DFT results

- MnRh6Zn5 in Cmmm: r2SCAN spin polarisation of the current, negative for the minority spin 0.00 %, lowest plasma frequency of any direction 3.23 eV, highest plasma frequency of any direction 4.15 eV, resistivity times mean free path 14.9 10⁻¹⁶ Ω m², resistivity times mean free path, along the best axis 11.2 10⁻¹⁶ Ω m², resistivity times mean free path, along the worst axis 18.3 10⁻¹⁶ Ω m²
- Y2BiO2 in I4/mmm: r²SCAN+rVV10 density 6.98 g/cm³, energy above competing phases -71 meV/atom, cohesive energy 6.38 eV/atom, states at Fermi level 0.12 per eV per atom